CdInPS in R3m, no. 160, Na-on-Cd substitution (Na_Cd) | the study of a defect (r2SCAN+rVV10, along one configuration coordinate) | Huang–Rhys parameter S of the defect center 22.1 | RT width of the acceptor PL band 0.38 eV
β-quartz silica, B-on-Si substitution (B_Si) | the study of a defect (r2SCAN, along one configuration coordinate) | Huang–Rhys parameter S of the defect center 33.6 | RT width of the acceptor PL band 1.043 eV
Re3Se7Br7 in P31c, no. 159, As-on-Se substitution (As_Se) | the study of a defect (r2SCAN+rVV10, along one configuration coordinate) | Huang–Rhys parameter S of the defect center 9.4 | RT width of the acceptor PL band 0.24 eV
CuNbO3 in C2/m, Ni on Cu's site | the study of a defect (r2SCAN, along one configuration coordinate) | Huang–Rhys parameter S of the defect center 7.9 | RT width of the acceptor PL band 0.37 eV
Cu2ZnSiSe2S2 in C2, no. 5, Ni-on-Cu substitution (Ni_Cu) | the study of a defect (r2SCAN, along one configuration coordinate) | Huang–Rhys parameter S of the defect center 5.9 | RT width of the acceptor PL band 0.24 eV
Ba3La4O9 in R3, Ca on La's site | the study of a defect (r2SCAN, along one configuration coordinate) | Huang–Rhys parameter S of the defect center 47.0 | RT width of the acceptor PL band 0.756 eV
bixbyite indium(III) oxide in Ia-3, no. 206, N-on-O substitution (N_O) | the study of a defect (r2SCAN, along one configuration coordinate) | Huang–Rhys parameter S of the defect center 17.1 | RT width of the acceptor PL band 0.519 eV
Ca2Nb2O7 (calcium pyroniobate) in P21, no. 4, Na-on-Ca substitution (Na_Ca) | the study of a defect (r2SCAN, along one configuration coordinate) | Huang–Rhys parameter S of the defect center 28.1 | RT width of the acceptor PL band 0.77 eV
Ag2HgSiTe2Se2 in C2, no. 5, Sb-on-Te substitution (Sb_Te) | the study of a defect (r2SCAN+rVV10, along one configuration coordinate) | Huang–Rhys parameter S of the defect center 8.1 | RT width of the acceptor PL band 0.22 eV
Bi24V2O41 in P222, no. 16, Pb-on-Bi substitution (Pb_Bi) | the study of a defect (r2SCAN, along one configuration coordinate) | Huang–Rhys parameter S of the defect center 20.7 | RT width of the acceptor PL band 0.577 eV
CaGa2S4 (calcium thiogallate) in P21/c, no. 14, Zn-on-Ga substitution (Zn_Ga) | the study of a defect (r2SCAN, along one configuration coordinate) | Huang–Rhys parameter S of the defect center 24.6 | RT width of the acceptor PL band 0.472 eV
InAl3As4 in P-43m, no. 215, Ge-on-As substitution (Ge_As) | the study of a defect (r2SCAN, along one configuration coordinate) | Huang–Rhys parameter S of the defect center 8.2 | RT width of the acceptor PL band 0.27 eV
C6H12O in Pc, B on C's site | the study of a defect (r2SCAN+rVV10, along one configuration coordinate) | Huang–Rhys parameter S of the defect center 15.0 | RT width of the acceptor PL band 0.931 eV
MgCdSi2P4 in I-4, B on Si's site | the study of a defect (r2SCAN, along one configuration coordinate) | Huang–Rhys parameter S of the defect center 3.2 | RT width of the acceptor PL band 0.22 eV
Mg(ClO4)2·2H2O in C2/m, no. 12, S-on-Cl substitution (S_Cl) | the study of a defect (r2SCAN+rVV10, along one configuration coordinate) | Huang–Rhys parameter S of the defect center 25.1 | RT width of the acceptor PL band 0.982 eV
YNbO2(SeO3)2 in Cmce, no. 64, As-on-Se substitution (As_Se) | the study of a defect (r2SCAN, along one configuration coordinate) | Huang–Rhys parameter S of the defect center 15.7 | RT width of the acceptor PL band 0.703 eV
C5H7ON3S·3H2O in P-1, P on S's site | the study of a defect (r2SCAN+rVV10, along one configuration coordinate) | Huang–Rhys parameter S of the defect center 3.0 | RT width of the acceptor PL band 0.598 eV
Cd2Zn2TeSe3 in C2, no. 5, As-on-Se substitution (As_Se) | the study of a defect (r2SCAN+rVV10, along one configuration coordinate) | Huang–Rhys parameter S of the defect center 7.9 | RT width of the acceptor PL band 0.22 eV
MgF2 (magnesium fluoride) in Pa-3, no. 205, Li-on-Mg substitution (Li_Mg) | the study of a defect (r2SCAN, along one configuration coordinate) | Huang–Rhys parameter S of the defect center 60.8 | RT width of the acceptor PL band 1.15 eV
MgZn4Te5 in P3m1, no. 156, Li-on-Zn substitution (Li_Zn) | the study of a defect (r2SCAN+rVV10, along one configuration coordinate) | Huang–Rhys parameter S of the defect center 19.7 | RT width of the acceptor PL band 0.40 eV
AgMg2InTe4 in I-42m, no. 121, Sb-on-Te substitution (Sb_Te) | the study of a defect (r2SCAN+rVV10, along one configuration coordinate) | Huang–Rhys parameter S of the defect center 9.8 | RT width of the acceptor PL band 0.26 eV
chalcopyrite zinc germanium phosphide in I-42d, no. 122, Si-on-P substitution (Si_P) | the study of a defect (r2SCAN, along one configuration coordinate) | Huang–Rhys parameter S of the defect center 4.5 | RT width of the acceptor PL band 0.22 eV
Ag2CdSiSe3S in Cm, no. 8, As-on-Se substitution (As_Se) | the study of a defect (r2SCAN+rVV10, along one configuration coordinate) | Huang–Rhys parameter S of the defect center 6.6 | RT width of the acceptor PL band 0.24 eV
Zn6VO4(PO4)3 in P1, no. 1, Li-on-Zn substitution (Li_Zn) | the study of a defect (r2SCAN, along one configuration coordinate) | Huang–Rhys parameter S of the defect center 14.2 | RT width of the acceptor PL band 0.80 eV
Mg6NiO8 in Fm-3m, no. 225, Li-on-Mg substitution (Li_Mg) | the study of a defect (r2SCAN, along one configuration coordinate) | Huang–Rhys parameter S of the defect center 9.4 | RT width of the acceptor PL band 0.535 eV
Ra4GeSiS8 in Pmc21, K on Ra's site | the study of a defect (r2SCAN+rVV10, along one configuration coordinate) | Huang–Rhys parameter S of the defect center 36.1
Ca2ZnAsN in P21/m, no. 11, C-on-N substitution (C_N) | the study of a defect (r2SCAN+rVV10, along one configuration coordinate) | Huang–Rhys parameter S of the defect center 6.9 | RT width of the acceptor PL band 0.308 eV
RbLaW2O8 in C2/m, Nb on W's site | the study of a defect (r2SCAN, along one configuration coordinate) | Huang–Rhys parameter S of the defect center 23.1 | RT width of the acceptor PL band 0.665 eV
Sr4Bi2O in I4mm, no. 107, Pb-on-Bi substitution (Pb_Bi) | the study of a defect (r2SCAN+rVV10, along one configuration coordinate) | Huang–Rhys parameter S of the defect center 10.9 | RT width of the acceptor PL band 0.27 eV
Cu2GeO3 in Cc, no. 9, N-on-O substitution (N_O) | the study of a defect (r2SCAN, along one configuration coordinate) | Huang–Rhys parameter S of the defect center 9.9 | RT width of the acceptor PL band 0.28 eV
ZnH2C4O4 in C2/c, no. 15, N-on-O substitution (N_O) | the study of a defect (r2SCAN, along one configuration coordinate) | Huang–Rhys parameter S of the defect center 12.2 | RT width of the acceptor PL band 0.64 eV
Sc2GeSe4 in Fd-3m, no. 227, As-on-Se substitution (As_Se) | the study of a defect (r2SCAN+rVV10, along one configuration coordinate) | Huang–Rhys parameter S of the defect center 7.7 | RT width of the acceptor PL band 0.23 eV